First-principles data

| Crystal | Space group | Case | Functional | Remark | Result |
|---|---|---|---|---|---|
| rhombohedral barium carbodiimide(11-20) slab | - | top layer 2 N, then Ba2C2, from the bulk band edges | r²SCAN | - | valence band maximum below the vacuum level 4.33 eV |
| BrMoNdO4 | No. 2 | Mo-site Mn (Mn_Mo), crystallographic site 2i, (x, y, z) = (0.23, 0.82, 0.13) | r2SCAN with HSE06 band edges | - | zero-phonon line energy E_ZPL for capture of an electron by the defect with charge 0 2.16 eV; structural relaxation energy after a defect of charge 0 captures an electron 0.89 eV; mean phonon energy ħω for electron capture at q = 0 79 meV; lower bound on the electron–phonon coupling strength (Huang–Rhys S) for electron capture at defect charge 0 11.1; classical activation energy for non-radiative electron capture by a centre of charge 0 0.45 eV; emission peak energy for radiative electron capture in charge state 0 1.27 eV |
| andalusite (Al2O5Si) | - | Si vacancy (V_Si) | r2SCAN with HSE06 band edges | further charges may be stable | number of unpaired electrons in the +2 charge state 0.00; number of unpaired electrons in the +1 charge state 1; number of unpaired electrons in the -1 charge state 1; number of unpaired electrons in the -2 charge state 0.00; number of unpaired electrons in the -3 charge state 1; number of unpaired electrons in the -4 charge state 0.00 |
| CdGeO5Pt | No. 15 | Pt-site Co (Co_Pt) | r2SCAN with HSE06 band edges | - | number of unpaired electrons in the 0 charge state 1; number of unpaired electrons in the -2 charge state 3 |
| langasite-type calcium tantalum gallium silicate(10-10) slab | - | top layer O, then Ca | r²SCAN | - | calculated surface electronic gap 3.53 eV |
| MgCdSi2P4 | I-4 | Si vacancy, site 2d at 0 0.5 0.75 | r2SCAN with HSE06 band edges | further charges may be stable | (+1/+2) level relative to the valence band maximum 0.85 eV; (+1/+2) level's depth below the conduction band minimum 1.27 eV; (0/+1) level relative to the valence band maximum 0.93 eV; donor ionization energy (0/+1) 1.19 eV; (-3/0) level relative to the valence band maximum 2.02 eV; (-3/0) level's depth below the conduction band minimum 0.10 eV |
| AgGaS3Zn | No. 8 | antisite Ag on the Zn sublattice (Ag_Zn) | HSE | - | acceptor ionization energy (-1/0) 0.29 eV; (-1/0) level's depth below the conduction band minimum 1.64 eV |
| yavapaiite-type BaO8P2Zr(101) slab | - | top layer O, then O and 2 O, from the bulk band edges | HSE | - | valence band maximum below the vacuum level 8.60 eV |
| KNa2O15Si6Y | No. 74 | antisite Na on the K sublattice (Na_K) | r2SCAN with HSE06 band edges | - | (0/+1) level relative to the valence band maximum 1.27 eV; donor ionization energy (0/+1) 5.44 eV |
| InPtTh(10-10) slab | No. 189 | top layer Th, then Pt | r²SCAN | - | E_vac − EF 3.19 eV |
| α-Cr2Ti(311) slab | - | top layer a half-occupied layer of Cr, then Ti | r²SCAN | - | directionally averaged tensile surface stress 2.5 N/m |
| thallic fluoride (TlF3) | No. 62 | (031) face, top layer 0.5 F (out of 2 F), then a half-occupied layer of F, 0.5 F (out of 2 F), a half-occupied layer of Tl, a half-occupied layer of Tl, 1.5 F (out of 2 F), a half-occupied layer of F, F, 1.5 F (out of 2 F) and Tl, from the bulk band edges | r²SCAN | - | valence band maximum below the vacuum level 10.45 eV |
| rock-salt barium monoselenide | No. 225 | Se-site As (As_Se), under the most favorable growth conditions for the defect | r2SCAN+rVV10 with HSE06 band edges | - | E_form (EF at midgap) 0.95 eV |
| L21 HfInPd2(100) slab | - | top layer a half-occupied layer of Pd, then HfIn | r²SCAN | - | directionally averaged tensile surface stress 2.4 N/m |
| bismuth oxyselenide (Bi2O2Se) | No. 139 | (101) face, top layer Bi, then O, from the bulk band edges | HSE | - | electron affinity (EA) 3.43 eV |
| Ba4CaMg | P4/mmm | (101) surface, ending in CaMg over Ba | r²SCAN | - | E_vac − EF 2.85 eV |